At the r2SCAN level, the (10-11) surface of LuMo6Se8 in R-3 shows a surface energy of 0.4 J/m2. According to r2SCAN, RhZrAs in Pnma, No. 62 has a formation energy of -1.2 eV/atom. At the r2SCAN level, Ti4CN6 in Immm, No. 71 shows a formation energy of -1.3 eV/atom. At the r2SCAN level, Sc3NiGa in C2/m shows a formation energy of -0.5 eV/atom. According to PET-MAD corrected by r2SCAN, by classical dynamics, GaLi3Cs2O4 in Ibam, No. 72 (element: Li, temperature: 600, vacancies: 2) has a log10 of Li's tracer diffusion coefficient (or its upper limit) at 600 K with 2% of its sites empty, in dynamics under a potential corrected by DFT of -6.73 cm²/s, a log ionic conductivity of Li (or its upper limit) at 600 K with 2% of its sites empty of -1.57 log₁₀ of S/cm and an activation energy of Li's diffusion with 2% of its sites empty, in dynamics under a potential corrected by DFT of 0.13 eV. At the PBE level, Au3Ca2 in Cmcm, No. 63 shows a volume of 25 Å³/atom. According to r2SCAN, Cu3Au-type InPt3 has a density of 17.97 g/cm³, an energy above competing phases of -38 meV/atom, a cohesive energy of 5.29 eV/atom and a states at Fermi level of 0.78 per eV per atom. Experimentally, it has a density of 18.33 g/cm³ (yixunite, given as specific gravity). According to r2SCAN+rVV10, a (1 1 2) slab of Th2Ge2As in I4/mmm, No. 139 has a work function of 3.7 eV. According to r2SCAN+rVV10, AlZn2CsS4 in Ima2, No. 46 (spin-paired calculation) has a formation energy of -1.2 eV/atom. According to r2SCAN+rVV10, the (001) surface of KPdAs in P4/nmm has a surface energy of 0.2 J/m2. At the PBE level, a (2 1 1) slab of B2 ZnSc shows a surface energy of 1.4 J/m2. According to VASP (PBE) and PyCCE, NV⁻ in diamond with side Si+Si and back Si at (+0.5, +0.5, 0)% strain, 2.4% ¹³C and 4.7% ²⁹Si has a contact coupling a of ¹³C at C1 of 135 MHz, a nuclear memories per centre of 0.716, a Ramsey time T2* of 1.17 µs and a Hahn-echo time T2 of 0.422 ms.